## PdTe4 in Pmna
r2SCAN+rVV10 results
mean Bader basin volume (Pd): 17.9 Å³
mean Bader basin volume (Te): 30.7 Å³

## Ba2CuGa3Al4 in P-4m2
r2SCAN results
mean Bader basin volume (Ba): 25.9 Å³
mean Bader basin volume (Cu): 22.1 Å³
mean Bader basin volume (Ga): 28.0 Å³
mean Bader basin volume (Al): 15.8 Å³

## TlAgPuCl5 in C2/c
r2SCAN+U results
mean Bader basin volume (Tl): 33.5 Å³
mean Bader basin volume (Ag): 24.1 Å³
mean Bader basin volume (Pu): 20.6 Å³
mean Bader basin volume (Cl): 33.4 Å³

## TiRuSb in Pnma
r2SCAN results
mean Bader basin volume (Ti): 11.3 Å³
mean Bader basin volume (Ru): 18.9 Å³
mean Bader basin volume (Sb): 23.0 Å³

## Hf4N5 in I4/m
r2SCAN results
mean Bader basin volume (Hf): 10.7 Å³
mean Bader basin volume (N): 14.0 Å³

## Cu2Al5 in C2/c
r2SCAN results
mean Bader basin volume (Cu): 26.6 Å³
mean Bader basin volume (Al): 10.6 Å³

## C3H7N2NaO5 in P212121
r2SCAN+rVV10 results
mean Bader basin volume (Na): 8.8 Å³
mean Bader basin volume (C): 7.1 Å³
mean Bader basin volume (O): 16.1 Å³
mean Bader basin volume (N): 8.9 Å³
mean Bader basin volume (H): 4.4 Å³

## YSc2Cu2 in Cmcm
r2SCAN results
mean Bader basin volume (Y): 17.5 Å³
mean Bader basin volume (Sc): 15.1 Å³
mean Bader basin volume (Cu): 25.2 Å³

## C4H8Cl2N8Zn in P-1
r2SCAN+rVV10 results
mean Bader basin volume (Zn): 11.7 Å³
mean Bader basin volume (C): 5.6 Å³
mean Bader basin volume (N): 17.3 Å³
mean Bader basin volume (H): 3.1 Å³
mean Bader basin volume (Cl): 33.2 Å³

## Ca5AgIn4 in P4/mmm
r2SCAN results
mean Bader basin volume (Ca): 15.5 Å³
mean Bader basin volume (Ag): 36.7 Å³
mean Bader basin volume (In): 40.6 Å³

## KMnPSe5 in C2/m
r2SCAN+rVV10 results
mean Bader basin volume (K): 22.4 Å³
mean Bader basin volume (Mn): 10.4 Å³
mean Bader basin volume (P): 15.4 Å³
mean Bader basin volume (Se): 33.2 Å³

## Cs4CdBi2 in R-3m
r2SCAN+rVV10 results
mean Bader basin volume (Cs): 47.6 Å³
mean Bader basin volume (Cd): 40.4 Å³
mean Bader basin volume (Bi): 70.0 Å³